At the DD-r2SCANH level, delafossite copper aluminum oxide in No. 166 shows a theoretical largest gap near E_F of 4.015 eV and a theoretical energy of the lowest unoccupied state relative to the highest occupied state of 4.015 eV.
According to r2SCAN+D3(BJ), a two-dimensional (2D) nanosheet of Np1 O5 Se1 in No. 11 (2 monolayers) has an EA of 5.69 eV.
At the HSE06 level, the (10-10) surface of dizirconium silicide (Zr2Si) in No. 189 (film thickness 6.3 Å) shows a work function φ of 3.72 eV.
At the r2SCAN level, the (001) surface of Fe3 N2 in No. 62 (film thickness 11.0 Å) shows a surface energy of 1.73 J/m^2.
According to r2SCAN, Ru1 Sc1 Ta2 in No. 71 has a cell volume per atom of 17.4 Å³ per atom.
At the HSE06 level, Sn substituting for Ge in Ti4Co7Ge6 in Im-3m (1 in 12) shows an electronic DOS in a window of about ±0.4 eV centered on the Fermi energy of 0.583 states/eV per atom.
At the HSE06 level, the (110) surface of Ag2 Cr2 S6 Sn1 in No. 12 (film thickness 10.3 Å) shows a largest atomic spin magnetic moment of 3.058 Bohr magnetons.
According to RS-DDH, a Na-on-Se substitution in 2H β-gallium selenide (1 out of 16) has a theoretical energy of the lowest unoccupied state relative to the highest occupied state of 0.000 eV.
At the PET-OMat-S (machine-learned potential) level, a Si-on-Pt substitution in Cu3Au-type PtNi3 (1 out of 8) shows an energy of substitution of -1.02 eV.
According to sX-LDA, NaLiTe in P4/nmm has an effective mass of electrons of 0.20 m₀.
At the PBEsol level, a neutral native Ti interstitial in C2 Ge2 Nb3 Ti1 in No. 156 (32-atom supercell, elemental reference states) shows an E_f of 1.88 eV.
At the r2SCAN level, a neutral Sc vacancy defect in full-Heusler ScPd2Pb (32-atom supercell, elemental reference states) shows an E_f of 2.74 eV.
At the PBEsol level, Ba1 In2 Pd1 Pt1 in No. 129 shows an electronic DOS in a window of about ±0.4 eV centered on the Fermi energy of 0.552 states/eV per atom.
According to DD-PBE0, an Er-on-Sc substitution in Al4 N5 Sc1 in No. 119 (1 out of 5) has a theoretical energy of the lowest unoccupied state relative to the highest occupied state of 4.213 eV, a net spin magnetic moment per cell of 3 Bohr magnetons and a largest atomic spin magnetic moment of 2.969 Bohr magnetons.
At the HISS level, the (110) surface of CsCl-type CaPd in No. 221 (film thickness 9.8 Å) (remark: doubtful: it includes the strain energy of another functional's geometry) shows a surface energy of 0.69 J/m^2.
At the SOGGA level, a Re-on-Co substitution in Co2 Ta1 in No. 227 (1 out of 16) shows an energy of substitution of 0.35 eV.
At the HSE06 level, a Mo-on-Si substitution in tribarium silicate (Ba3SiO5) in No. 140 (1 out of 4) shows a lattice constant a of 7.283 Å, a cell length c of 11.58 Å, an average bond length at the dopant site (4 nearest neighbors) of 1.880 Å and a relative change in mean atomic volume of 2.452 %.
According to vdW-DF2, a Mo-on-Nb substitution in WC-type niobium nitride (1 out of 18) has an electronic DOS in a window of about ±0.4 eV centered on the Fermi energy of 0.109 states/eV per atom.
At the HSE06 level, a Sb-on-Rh substitution in F6 Mg1 Rh1 in No. 148 (1 out of 4) shows a theoretical largest gap near E_F of 2.490 eV, a theoretical energy of the lowest unoccupied state relative to the highest occupied state of 0.055 eV, a net spin magnetic moment per cell of 2 Bohr magnetons and a largest atomic spin magnetic moment of 0.507 Bohr magnetons.
At the r2SCAN+rVV10 level, Al1 Ga1 In8 P6 Sb4 in No. 5 (remark: doubtful: it includes the strain energy of another functional's geometry) shows a ΔE_f of -0.27 eV/atom.
According to r2SCAN, InGa4As5 in Cm has a theoretical largest gap near E_F of 0.673 eV and a theoretical energy of the lowest unoccupied state relative to the highest occupied state of 0.673 eV. Experimentally, Ga0.8In0.2As (alloy, F-43m) has a band gap of 1.13 eV (film, 300 K, direct; epitaxial single crystal on (100) GaAs, n = 1e17-1e18 cm-3, electroreflectance).
At the r2SCAN+D4 level, the (010) surface of Cd1 Mg1 S1 Se1 in No. 8 (film thickness 6.3 Å) shows a theoretical E_gap of 2.83 eV.
According to r2SCAN, a neutral Te vacancy defect (site 2 of 2) in Pt3 S3 Se1 Te2 in No. 156 (periodic cell with 36 atoms) has an electronic DOS in a window of about ±0.4 eV centered on the Fermi energy of 0.283 states/eV per atom.
At the PBEsol level, a neutral Ba vacancy defect (site 2 of 2) in Ba3 Nb1 O9 Sc2 in No. 164 (30-atom supercell, elemental reference states) shows an E_f of 9.36 eV.
According to PBEsol, the (111) surface of In3 Tm1 in No. 221 (film thickness 5.3 Å) has a work function φ of 3.57 eV.
At the r2SCAN+D3(BJ) level, the (001) surface of bismuth dioxide (BiO2) in No. 15 (film thickness 9.3 Å) shows a surface energy of 1.45 J/m^2.
According to MS-B86bl, an Y-on-Ra substitution in radium oxide (RaO) in No. 225 (1 out of 16) (remark: doubtful: it includes the strain energy of another functional's geometry) has an energy of substitution of -0.84 eV.
At the PBEsol level, the (100) surface of Si2 Ti2 V1 in No. 127 (film thickness 6.4 Å) shows a ⟨d_NN⟩ of 2.473 Å, a slab thickness d between the centres of the outermost atoms of 5.147 Å and a minimum atomic pair distance r_min of 2.411 Å.
At the MACE-MPA-0 (machine-learned potential) level, a neutral La vacancy (site 3 of 5) in MgLa14Bi in P4/mmm (32-atom cell, from the pure elements) shows an E_f of 1.07 eV.
According to HSE06, a neutral Ti-on-Ta antisite in TiTaCo2Al4 in P4mm (32-atom cell) has an electronic DOS in a window of about ±0.4 eV centered on the Fermi energy of 0.430 states/eV per atom.
According to r2SCAN+D3(BJ), a two-dimensional (2D) nanosheet of Pd1 Pt1 Se1 Te3 in No. 156 (3 monolayers) (remark: doubtful) has a work function φ of 5.44 eV.
At the HSE03 level, the (001) surface of LaIrZn in Pnma (12.3 Å film) shows a theoretical E_gap of 0.00 eV.